Simulation summary

## WNb2VO8 in Pm
LDA results
magnetic moment: 0.1 Bohr magnetons per atom

## BiNbTe₄ (bismuth niobium telluride) in Pmn2₁, no. 31
PBE+D3(BJ) results
mean density of states in a window of roughly ±0.4 eV centred on EF: 0.474 states/eV per atom

## V₂S₃Se in P3m1, no. 156
PBE+D3(BJ) results
density ρ: 4.481 g/cm^3
⟨dNN⟩: 2.361 Å
lattice constant a: 3.173 Å
cell length c: 11.77 Å
average of the 6 shortest interatomic distances from the V site: 2.374 Å

## Sn₃SiO₈ in Immm, no. 71
PBE results
bulk elastic modulus: 175 GPa